1. NaLuAg8Sb4 (space group C2/m): PBE mean distance between the sodium site and the 12 closest atoms 3.310 Å